Computed values

tetragonal Ag<sub>2</sub>MgSiS<sub>4</sub> in I-42m, No. 121 by r²SCAN -> mean atomic volume 21.6 Å³/atom
orthorhombic YInTe<sub>3</sub>(010) surface in Ama2, No. 40 by the study of adsorption in HSE06 (starting from r2SCAN+rVV10's structures) -> HSE06 adsorption energy of CO 0.01 eV
Heusler Co<sub>2</sub>MnSn, point defect B<sub>i</sub> by r²SCAN -> lattice volume expansion due to a single boron interstitial 14.8 Å^3, difference in total cell magnetic moment (with minus without one interstitial B atom) 1.84 Bohr magnetons
γ-WO<sub>3</sub> by r2SCAN+rVV10 -> magnetization M 0.00 μ_B/atom
monoclinic Sr<sub>2</sub>InF<sub>7</sub> in P2<sub>1</sub>/c, No. 14 by r²SCAN -> B<sub>0</sub> 74 GPa
cuprite (Cu<sub>2</sub>O) by the study of doping limits (r2SCAN, against HSE06's band edges) -> n-type doping limit below the CBM 0.498 eV, p-type pinning level E<sub>pin</sub> − E<sub>VBM</sub> -0.87 eV
ScTaO4 in Cmmm by r²SCAN -> density 6.76 g cm⁻³, energy relative to competing phases 52 meV/atom, cohesive energy per atom 7.32 eV/atom
rhombohedral Li<sub>2</sub>Mn<sub>3</sub>I<sub>8</sub> in R-3m, No. 166 by r2SCAN+rVV10 -> density 4.84 g cm⁻³, cohesive energy per atom 2.92 eV/atom